Calculated properties

LaAuCdSb2 (P3m1) by DFT-HSE06 (remark: without LO-TO splitting) -> highest phonon wavenumber at q = 0 (without LO–TO splitting) 152 cm-1
BrHILa (No. 160), using the LaFBrI cell parameters by DFT (LDA) (remark: without LO-TO splitting) -> highest phonon wavenumber at q = 0 (without LO–TO splitting) 901 cm-1
AgAlNi2O4 (No. 121), (110) biaxial strain, ε = +1.2% by SevenNet-l3i5 (machine-learned potential) (remark: doubtful: the cells may differ in a second way, such as a distortion that only some of them made, so their differences needn't come from the stated change; without LO-TO splitting) -> highest phonon wavenumber at q = 0 (without LO–TO splitting) 662 cm-1
HfLuZr2 (No. 65) by PET-MAD-S 1.6 (machine-learned potential) (remark: without LO-TO splitting) -> highest phonon wavenumber at q = 0 (without LO–TO splitting) 140 cm-1